{"compound": "Cmcm HfSi2(010) on C2/m Sc2Si2O7(110)", "method": "r2SCAN+rVV10 with HSE06 band edges", "remark": "this method failed a lab check: a barrier's change between two metals on one substrate", "electron Schottky barrier [eV]": 1.04, "hole Schottky barrier [eV]": 5.34}